Crystal & Space group & System & experiment & Method & Remark & Result \\
\hline
calcite-type scandium borate & R$\bar{3}$c & +2.4% shear strain between [0001] and [1-100] & - & PBEsol & doubtful: differences from other cells or methods may come from unequal k-meshes, smearings or other settings & lowest Γ-point phonon frequency excluding acoustic modes (imaginary reported as negative) 169.7 cm^-1 \\
PbMn2SeTe2 & Imm2 & - & - & MACE-MPA-0 (machine-learned potential) & - & lowest Γ-point phonon frequency excluding acoustic modes (imaginary reported as negative) 12.35 cm^-1 \\
GaS (gallium(II) sulfide) & - & 2D sheet, +3% uniaxial strain in its plane, at right angles to a shortest lattice vector & - & PBE & - & lowest Γ-point phonon frequency excluding acoustic modes (imaginary reported as negative) 66.90 cm^-1 \\
WSeTe & P$\bar{6}$m2 & -1.5% biaxial strain in the (0001) plane & - & PBE+D3(BJ) & - & lowest Γ-point phonon frequency excluding acoustic modes (imaginary reported as negative) 28.09 cm^-1 \\
rock-salt neodymium monosulfide & - & +1.2% uniaxial strain along [001] & - & CHGNet 0.3.0 (machine-learned potential) & - & lowest Γ-point phonon frequency excluding acoustic modes (imaginary reported as negative) 163.1 cm^-1 \\
anatase titanium dioxide & - & +2% biaxial strain in the (001) plane, other dimensions held & - & PBEsol & - & lowest Γ-point phonon frequency excluding acoustic modes (imaginary reported as negative) 78.78 cm^-1 \\
PbAu$_{2}$GeSe$_{4}$ & I$\bar{4}$ & - & - & PET-MAD-S 1.6 (machine-learned potential) & - & lowest Γ-point phonon frequency excluding acoustic modes (imaginary reported as negative) -39.06 cm^-1 \\
tetragonal zirconia & - & +3% shear strain between [001] and [100] & - & PBE & - & lowest Γ-point phonon frequency excluding acoustic modes (imaginary reported as negative) 78.25 cm^-1 \\
PTaO4 & Cmcm & on the lattice of PVO4 & - & SevenNet-0 (machine-learned potential) & - & lowest Γ-point phonon frequency excluding acoustic modes (imaginary reported as negative) -54.73 cm^-1 \\
Ni$_{2}$Co$_{4}$Hf$_{3}$Si$_{6}$ & F222 & - & - & SevenNet-0 (machine-learned potential) & - & lowest Γ-point phonon frequency excluding acoustic modes (imaginary reported as negative) 41.70 cm^-1 \\
AlN & F-43m & +2.25% biaxial strain in the (111) plane & unstrained AlN (P63mc): refractive index 2.11 (at 1550 nm, 300 K); unstrained AlN (zinc blende, F-43m): electronic permittivity 4.2 & PBEsol & - & lowest Γ-point phonon frequency excluding acoustic modes (imaginary reported as negative) 608.7 cm^-1; orientationally averaged electronic relative permittivity ε$_{r}$,∞ 4.722; zero-frequency electronic refractive index (directional average) 2.173; optical birefringence (extraordinary minus ordinary) -0.023 \\
Ge$_{3}$Si & R3m & -3% biaxial strain in the (10-10) plane & - & PW91 & - & lowest Γ-point phonon frequency excluding acoustic modes (imaginary reported as negative) 58.50 cm^-1 \\
ScInN2 & R-3m & - & - & PBE & - & lowest Γ-point phonon frequency excluding acoustic modes (imaginary reported as negative) 124.1 cm^-1; orientationally averaged electronic relative permittivity ε$_{r}$,∞ 9.240 \\
wurtzite CdS & P63mc & +4.5% shear strain between [0001] and [1-100] & - & Stillinger-Weber (force field) & - & lowest Γ-point phonon frequency excluding acoustic modes (imaginary reported as negative) 95.64 cm^-1 \\
ZnMgO$_{2}$ & R$\bar{3}$m & +2.4% biaxial strain in the (0001) plane & - & PBEsol & - & lowest Γ-point phonon frequency excluding acoustic modes (imaginary reported as negative) 153.3 cm^-1 \\
La$_{2}$Si$_{2}$O$_{7}$ (lanthanum disilicate) & Fd$\bar{3}$m & -2.4% uniaxial strain along [001] & - & r2SCAN+rVV10 & - & lowest Γ-point phonon frequency excluding acoustic modes (imaginary reported as negative) 38.23 cm^-1 \\
CuAu-ordered Ga$_{2}$SbAs & - & -1.6% biaxial strain in the (110) plane & - & LDA & - & lowest Γ-point phonon frequency excluding acoustic modes (imaginary reported as negative) 57.65 cm^-1 \\
berndtite (tin disulfide) & P$\bar{3}$m1 & -0.5% biaxial strain in the (0001) plane & - & vdW-DF-cx & - & lowest Γ-point phonon frequency excluding acoustic modes (imaginary reported as negative) 201.8 cm^-1 \\
delafossite CuInO2 & R-3m & -0.8% biaxial strain in the (11-20) plane & - & SevenNet-l3i5 (machine-learned potential) & - & lowest Γ-point phonon frequency excluding acoustic modes (imaginary reported as negative) 120.1 cm^-1 \\
ZrN (zirconium nitride) & P6$_{3}$/mmc & +1% uniaxial strain along [0001] & - & PBEsol & - & lowest Γ-point phonon frequency excluding acoustic modes (imaginary reported as negative) 121.4 cm^-1 \\
Co$_{4}$InLiSe$_{8}$ & F$\bar{4}$3m & - & - & r2SCAN & - & lowest Γ-point phonon frequency excluding acoustic modes (imaginary reported as negative) 95.62 cm^-1 \\
MoZrSe4 & P-6m2 & -1% biaxial strain in the (0001) plane & - & GFN1-xTB (tight binding) & doubtful: it relaxed to a cell whose proportions differ from the given one's by over 8% & lowest Γ-point phonon frequency excluding acoustic modes (imaginary reported as negative) 14.14 cm^-1 \\
Sc$_{2}$Te$_{2}$Se & I$\bar{4}$m2 & - & - & LDA & - & lowest Γ-point phonon frequency excluding acoustic modes (imaginary reported as negative) -43.78 cm^-1 \\
ScTlSe2 & R-3m & - & - & PBEsol & - & lowest Γ-point phonon frequency excluding acoustic modes (imaginary reported as negative) 48.84 cm^-1 \\
ZrTiPb$_{2}$O$_{6}$ & Pmm2 & - & - & SevenNet-0 (machine-learned potential) & - & lowest Γ-point phonon frequency excluding acoustic modes (imaginary reported as negative) 44.63 cm^-1 \\
LuSc$_{3}$N & Pm$\bar{3}$m & - & - & PBE & - & lowest Γ-point phonon frequency excluding acoustic modes (imaginary reported as negative) 145.0 cm^-1 \\
CdZnSe2 & R3m & +2% biaxial strain in the (0001) plane, other dimensions held & - & LDA & - & lowest Γ-point phonon frequency excluding acoustic modes (imaginary reported as negative) 44.82 cm^-1 \\
Ti$_{2}$LaKO$_{6}$ & Fm$\bar{3}$m & - & - & PBEsol & - & lowest Γ-point phonon frequency excluding acoustic modes (imaginary reported as negative) -164.1 cm^-1; orientationally averaged electronic relative permittivity ε$_{r}$,∞ 6.748; zero-frequency electronic refractive index (directional average) 2.598; optical birefringence (extraordinary minus ordinary) 0.000 \\
ZnHgS$_{2}$ & R3m & +2% biaxial strain in the (0001) plane & - & LDA & - & lowest Γ-point phonon frequency excluding acoustic modes (imaginary reported as negative) 38.36 cm^-1 \\
AlBNSb & P$\bar{6}$m2 & - & - & PBE+D3 & - & lowest Γ-point phonon frequency excluding acoustic modes (imaginary reported as negative) -232.3 cm^-1 \\
Sc$_{3}$HfN$_{4}$ & Pm$\bar{3}$m & +3% uniaxial strain along [001] & - & PBE & - & lowest Γ-point phonon frequency excluding acoustic modes (imaginary reported as negative) 166.2 cm^-1 \\
HfSSe & P3m1 & - & - & LDA & - & lowest Γ-point phonon frequency excluding acoustic modes (imaginary reported as negative) 110.1 cm^-1 \\